First-principles data

At the r2SCAN level, the (100) surface of Ra2AuScO4 (space group P4/mmm) shows a surface energy of 0.90 J/m2.
At the r2SCAN level, the (113) surface of ScRh2Sn2 (space group Pmmn) shows a surface energy of 1.23 J/m2.
According to r2SCAN, the (001) Hf2ReN2 surface (space group #139) has a surface energy of 1.48 J/m2.
According to r2SCAN, the (10-10) surface of IrSb (space group P63/mmc) has a surface energy of 0.97 J/m2.